DFT results

formula; symmetry; case; method; remark; result
WC (tungsten monocarbide); P-6m2; freestanding 1.26-nm-thick (10-10)-oriented thin film, 10 atomic layers, unlike faces with the top one C-terminated, 300 K, current along [1-210]; PBEsol on rescaled r²SCAN geometries; "not checked against measurements; functionals differ widely on its moments"; "ballistic conductance per unit width 12.4 G₀/nm; area-specific ballistic conductance G_bal/A 0.767 ×10¹⁵ S/m²; conductance per unit cross section relative to bulk in the ballistic limit 2.53; σ/σ_bulk (same constant τ) 2.52"
Ru (elemental ruthenium); P6_3/mmc; freestanding 1.07-nm-thick (0001)-oriented thin film, 5 atomic layers, with 7.9 Cl atoms/nm² adsorbed in an ordered layer on the top face, 300 K, current along [11-20]; PBEsol on rescaled r²SCAN geometries; "not checked against measurements; the adsorbed atoms are so close that they probably repel and overlap"; "G_ball/W (ΔE_F = -0.2 eV) 17.3 G₀/nm; G_ball/W (ΔE_F = -0.1 eV) 18.2 G₀/nm; G_ball/W (ΔE_F = +0.1 eV) 19.1 G₀/nm; G_ball/W (ΔE_F = +0.2 eV) 19.6 G₀/nm"